triclinic GeSnSiC₃ (P1) by r²SCAN+rVV10 (remark: doubtful: it includes the strain energy of another functional's geometry) -> mixing enthalpy with respect to Cm GeSi₂C₃ and Cm GeSn₂C₃ 67.36 meV atom⁻¹
hexagonal Ta₂W₂MoN₅ (P6̄m2) by HSE06 -> electronic density of states near the Fermi level (within about 0.4 eV) 0.293 states/eV per atom